DFT results

crystal & symmetry & case & functional & remark & result \\
\hline
gas-phase dissociation IrH(chd) → Ir(chd) + H & - & chd: 1,3-cyclohexadiene & ωB97M-V//ωB97X-D3(BJ) & not checked against measurements & bond strength (BDE, 0 K) 3.81 eV \\
AlH(CH₃)₂Cl(ads) → Al(CH₃)₂Cl(ads) + H(ads) on Al-terminated Al₃Ti(110) & - & - & harmonic transition-state theory on optB88-vdW//rev-vdW-DF2 & the same calculation in rev-vdW-DF2 missed its lab check on barriers; no saddle was found on the path & log10 of the forward rate constant in s⁻¹ at 200 °C 11.8; log10 of the forward rate constant in s⁻¹ at 300 °C 12.3; log10 of the forward rate constant in s⁻¹ at 400 °C 12.6 \\
diamond cubic Si & Fd-3m & Co on Si's site, charge -2, spin 3/2, about Td symmetry, nucleus: Si with 4 Si at 2.35 to 2.36 Å, 5.94 Å from the atom with the most spin, mean of 12 alike & r²SCAN on HSE06 geometries & sensitive to the k-mesh & net unpaired spin inside the atomic Voronoi polyhedron 0.018 electrons \\
Si (Fd-3m) with N on 1.85% of the Si sites (9.2×10²⁰ cm⁻³) & - & periodic array of neutral dopants, at the undoped r2SCAN lattice, site symmetry 3m, no spin-orbit coupling & TASK on r²SCAN geometries & not checked against measurements; another form is close in energy, and other methods may prefer it; other states lie between the host-like edges & computed doped-supercell band gap (filled to empty bands, sampled k-points) 0.177 eV \\
amorphous In-Zn oxide (In:Zn = 1:3) & - & O atom (neighbours Zn at 1.88 Å (which has 4 O), Zn at 1.98 Å (4 O), Zn at 2.05 Å (4 O), In at 2.28 Å (6 O)), defect-free, quenched sample 3 & r²SCAN ΔSCF & not checked against measurements; a learned potential made the glass & core-electron binding energy shift ΔCEBE of O 1s from the O mean in the defect-free film -0.20 eV \\
unmodified cobalt (0001) & - & ordered monolayer of the amine C4H11N (R-NH2 → RNH2*, R = butyl), Γ = 4.76 molecules nm⁻², 1/cell & BEEF-vdW on rev-vdW-DF2 geometries & not checked against measurements & energy of reaction per attached molecule starting from the unfunctionalised substrate and the gas (negative if downhill) -0.68 eV; bare-substrate work function 5.14 eV \\
beta-silicon nitride & - & Ge substituting for Si next to a Si antisite on the N site, charge +3, Cs symmetry, local vibrational mode: the highest of 4, mainly a stretch of N-Si & r2SCAN meta-GGA & may lie within the host's longitudinal optical band & ω_harm 1142 cm⁻¹; harmonic LVM frequency ω with ³⁰Si instead of ²⁸Si as the defect Si atom 1137 cm⁻¹ \\
monoclinic hafnia & P2₁/c, No. 14 & native O interstitial, spin magnetic moments of 1 and 0 μB in charge states +1 and 0, respectively & HSE06 hybrid DFT & one vibration describes it poorly; such values missed their lab check & ħΩ (charge +1, +1/0 configuration coordinate) 24 meV; electron–phonon coupling strength (Huang–Rhys factor) in charge state 0, from the geometry of charge state +1 54; ħΩ (charge 0, +1/0 configuration coordinate) 30 meV; emission bandwidth at 0 K for electron capture by a center of charge +1 0.42 eV \\
rhodium metal & Fm3̄m, No. 225 & unsupported (111) film with a thickness of 1.76 nm, made, slab of 8 atomic layers, ordered H adlayer (8 atoms/nm²) on the top surface, 300 K, transport along [101̄] & r2SCAN meta-GGA & not checked against measurements; magnetic here, unlike the bulk, perhaps spuriously; functionals differ widely on its moments & ballistic-limit G/W (chemical potential shift Δμ = -0.2 eV) 38.6 G₀/nm; ballistic-limit G/W (chemical potential shift Δμ = -0.1 eV) 37.5 G₀/nm; ballistic-limit G/W (chemical potential shift Δμ = +0.1 eV) 37.5 G₀/nm; ballistic-limit G/W (chemical potential shift Δμ = +0.2 eV) 36.2 G₀/nm \\
Mo-substitutional Sc in freestanding ML 2H-MoTe₂ & - & - & rev-vdW-DF2 & such values missed their lab check & (−1/−2) thermodynamic transition level above the valence band edge 1.14 eV; (−1/−2) thermodynamic transition level below the conduction band edge -0.03 eV; defect level ε(-1/-2) with respect to the vacuum level -3.94 eV \\
N on O's site in amorphous In-Ga-Zn oxide (In:Ga:Zn = 4:2:3) & - & Fermi level at the conduction band minimum, against ½N2 and ½O2 & HSE06 hybrid DFT & a learned potential made the glass; not checked against measurements, and a related check on crystals missed; a single hole may be bound too weakly & SD of E_form over sites (charge state 0) 0.22 eV \\
the gas-phase ion-pair formation e⁻ + RuI2(CO) → RuI(CO)⁺ + I⁻ + e⁻ & - & - & CCSD(T)//ωB97X-D3(BJ) & not checked against measurements & thermochemical onset at 0 K 7.55 eV \\